First-principles data

Pd4Co2Si3 [Amm2], (010) face, 20.6 Å slab | PBE (remark: doubtful: it includes the strain energy of another functional's geometry) | surface energy: 2.00 J/m²
LiNb2O5 [Pmmn], (010) face, 18.2 Å slab | PBE (remark: doubtful: it includes the strain energy of another functional's geometry) | surface energy: 0.47 J/m²
TiPtSi [F-43m], (110) face, 4.2 Å slab | PET-OMAD-S (machine-learned potential) | surface energy: 2.13 J/m²
AgAu [P4/mmm], (101) face, 9.4 Å slab | PET-OMAD-S (machine-learned potential) | surface energy: 0.99 J/m²
ordered Mg0.5Zn0.5O [R-3m], (10-10) face, 3.5 Å slab | PBE+D3 (remark: doubtful: it includes the strain energy of another functional's geometry) | surface energy: 1.80 J/m²
Co [Fm-3m], (110) face, 12.4 Å slab | MEAM (force field) | surface energy: 2.25 J/m²; vs observed: Co (Fm-3m): mean surface energy = 1.95 J/m² (solid at melting point)
ordered Mg0.5Hg0.25Zn0.25O [Amm2], (010) face, 4.0 Å slab | r²SCAN (remark: doubtful: the cells may differ in a second way, such as a distortion that only some of them made, so their differences needn't come from the stated change) | surface energy: 3.09 J/m²
GaSb [Pa-3], (001) face, 11.3 Å slab | vdW-DF-cx (remark: doubtful: it includes the strain energy of another functional's geometry) | surface energy: 0.54 J/m²